Computed values

## Ga2Al2SnO8 (space group C2/m)
hybrid DFT (HSE06) results
computed band gap: 4.62 eV